HSE06 run on Sr3Sb2P in P-62m finished: a = 8.577 Å, lattice parameter c = 6.455 Å, calculated density = 4.340 g/cm3, ⟨d_NN⟩ = 2.936 Å, smallest first-neighbour distance of phosphorus = 2.314 Å, longest P bond length in the first coordination shell = 2.314 Å
r²SCAN run on ordered Mg0.25Zn0.75Te in P-43m finished: average electron effective mass = 0.13 m_0